Simulation summary

vacuum-separated Hf₀.₅Zr₀.₅O₂ (101) slab containing 8 cation layers and constructed from the monoclinic structure (space group P21/c), alternating Hf/Zr layers, coverage of 2 H₂O per 41 Å² surface cell on each side
functional: PBEsol on r²SCAN+rVV10 geometries
remark: not checked against measurements
energy measured from the monoclinic (P21/c) bulk and a reservoir of free H₂O at 0 K: 95.5 meV per cation

isolated slab with 8 metal-atom layers built from bulk ferroelectric Pca21 HfO₂ in the (101) orientation, polar axis along c, 5 H₂O adsorbed on each surface per 36 Å² cell
functional: r²SCAN on r²SCAN+rVV10 geometries
remark: not checked against measurements; includes the effect of the field from its faces' net charge
energy measured from the monoclinic (P21/c) bulk and a reservoir of free H₂O at 0 K: -112.5 meV per cation

slab model of the antipolar orthorhombic Pbca ZrO₂ (210) surface (free-standing, 8 cation layers), Miller indices referred to a 10.1 × 5.3 × 5.1 Å cell, 3 H₂O adsorbed per 74 Å² surface cell on each side
functional: r²SCAN+rVV10
remark: not checked against measurements
energy measured from the monoclinic (P21/c) bulk and a reservoir of free H₂O at 0 K: 202.9 meV per cation
bulk energy difference ΔE, parent phase minus monoclinic (P21/c) phase: 21.0 meV per cation